formula & system & theory & solute-to-nearest-Ru distance for the Sc solute [Å] & net Bader charge of the Sc solute [e] & site volume of the Sc solute from Voronoi tessellation [Å^3] \\
\hline
scandium at the Σ7 (21-30)[0001] symmetric tilt grain boundary in hcp ruthenium & most stable site, one solute atom per 0.61 nm² & r2SCAN meta-GGA & 2.73 & 1.60 & 17.6 \\